Calculated properties

## HfMoTe4, sheet, -0.8% biaxial strain in its plane
DFT-r2SCAN results
E(ε) − E(0): 1.571 meV atom⁻¹
mean in-plane stress (σxx + σyy)/2 (negative in compression): -0.722 N/m

## β-Sn3N4, -2% isotropic strain within the (11-20) plane
DFT (LDA) results
E(ε) − E(0): 8.565 meV atom⁻¹
mean biaxial stress (tension positive): -4.391 GPa

## VNiCu (space group Imm2), +1.5% uniaxial strain along [001]
PET-OMat-S (machine-learned potential) results
E(ε) − E(0): 1.898 meV atom⁻¹
uniaxial stress σ (positive in tension): 3.217 GPa

## MnFeCoNi (space group P2/m, No. 10), -1.5% isotropic strain within the (001) plane
MACE-MPA-0 (machine-learned potential) results
E(ε) − E(0): 5.206 meV atom⁻¹
mean biaxial stress (tension positive): -5.242 GPa

## InGaSeTe (space group Ima2, No. 46), +1.5% isotropic strain within the (001) plane
DFT-r2SCAN results
E(ε) − E(0): 2.031 meV atom⁻¹
mean biaxial stress (tension positive): 0.778 GPa

## HfCl4 (space group P2/c, No. 13), -2% uniaxial deformation along [001]
PBE+D3(BJ) results
E(ε) − E(0): 1.331 meV atom⁻¹
uniaxial stress σ (positive in tension): -0.705 GPa

## Hf2SnSiO8 (space group I-4m2, No. 119), -2.4% uniaxial deformation along [110]
PET-OMAD-S (machine-learned potential) results
E(ε) − E(0): 2.605 meV atom⁻¹
uniaxial stress σ (positive in tension): -2.874 GPa

## FeCo2Ni3 (space group P2/m, No. 10), +1% isotropic strain within the (001) plane
EAM (force field) results
E(ε) − E(0): 2.430 meV atom⁻¹
mean biaxial stress (tension positive): 3.341 GPa

## α-Fe2O3 (space group R-3c), +3% biaxial strain in the (0001) plane
DFT-PBE results
E(ε) − E(0): 16.08 meV atom⁻¹
mean biaxial stress (tension positive): 8.604 GPa

## 10H-SiC (space group P3m1), +2.4% biaxial strain in the (0001) plane
MEAM (force field) results
E(ε) − E(0): 21.76 meV atom⁻¹
mean biaxial stress (tension positive): 13.52 GPa

## PdRuSi2 (space group P2_1/m, No. 11), under biaxial strain of +2% in the (001) plane, other dimensions fixed
MACE-MPA-0 (machine-learned potential) results
E(ε) − E(0): 11.89 meV atom⁻¹
mean biaxial stress (tension positive): 6.312 GPa

## Ti4CN (space group I-4m2, No. 119), +1% uniaxial deformation along [100]
PET-MAD-S 1.6 (machine-learned potential) results
E(ε) − E(0): 1.223 meV atom⁻¹
uniaxial stress σ (positive in tension): 3.150 GPa